{"compound": "rock-salt CaSe", "system": "Pb-on-Ca substitution, 1 in 16", "method": "vdW-DF-cx", "remark": "doubtful: it includes the strain energy of another functional's geometry", "energy of substitution [eV]": 3.27}
{"compound": "lautite (CuAsS)", "system": "Se-on-S substitution, 1 in 8", "method": "r2SCAN+SOC", "remark": "doubtful: it includes the strain energy of another functional's geometry", "energy of substitution [eV]": 0.27}
{"compound": "NbWS₂Se₂", "space_group": "P-6m2, #187", "system": "Ta-on-Nb substitution, 1 in 4", "method": "vdW-DF-cx", "remark": "doubtful: it includes the strain energy of another functional's geometry", "energy of substitution [eV]": 0.11}
{"compound": "hexagonal WSi₂", "system": "vanadium-on-W substitution, 1 in 9", "method": "r2SCAN", "remark": "doubtful", "energy of substitution [eV]": -0.93}
{"compound": "WSSe", "space_group": "P3m1, #156", "system": "P-on-Se substitution (site 2 of 4), 1 in 12", "method": "PBE", "remark": "doubtful: it includes the strain energy of another functional's geometry", "energy of substitution [eV]": 1.20}
{"compound": "Ta₂W₂GeSi₇", "space_group": "Cm, #8", "system": "As-on-Ge substitution, 1 in 4", "method": "PBEsol", "energy of substitution [eV]": -0.18}
{"compound": "ordered Cd₀.₅Zn₀.₅S", "space_group": "P-4m2, #115", "system": "In-on-Cd substitution, under -1.5% of biaxial strain in the (001) plane, 1 in 8", "method": "PBE", "energy of substitution [eV]": 1.09}
{"compound": "Li₄Au₂GaPb", "space_group": "R3m, #160", "system": "In-on-Pb substitution, 1 in 4", "method": "RPBE+D3", "remark": "doubtful: it includes the strain energy of another functional's geometry", "energy of substitution [eV]": -0.53}